Computed values

Formula  System  Theory  Remark  Adsorption energy (negative if bound) [eV]
Sn(OtBu)4 adsorbed on α-cristobalite SiO2(101) with 4.9 single silanols per nm²  not dissociated, surface concentration 0.61E14 cm-2  RPBE-D3//r2SCAN+rVV10  the same calculation in r2SCAN+rVV10 missed its lab check  -1.12
HfCp(NMe2)3 adsorbed on Si(100)-(2×1), with one F on each dimer atom  not dissociated, surface concentration 0.85E14 cm-2  rev-vdW-DF2//r2SCAN+rVV10  not checked against measurements; partly dissociated, with a bond stretched by over 18%; at best metastable, as a reacted form is lower in r2SCAN+rVV10  -1.02